DFT results

Formula  System  Functional  Remark  Result
vacant O site in amorphous SnO2  averaged over sites, Fermi level at EC, chemical potential from ½O2  DD-PBE0  a learned potential made the glass; not checked against measurements; some of its traps are shallow in r2SCAN, and may ionise in a larger cell; at some sites another trap is over 1 eV lower  formation energy (charge 0) 3.12 eV
otherwise H-covered Si(001)-2×1 with unrebonded SB steps  reaction SiCl3* + H* → SiCl2* + HCl(g) (elimination from an adsorbed fragment; the group's Cl leaves with the other site's H) at two neighbouring atoms of a step's edge (Si-SiCl3 and Si-H), 4.73 nm² cell  HSE06-D3(BJ)//r2SCAN+rVV10  not checked against measurements; a lower path may exist; the path's product lies well above the lowest  reverse barrier (from the adsorbed products) 0.63 eV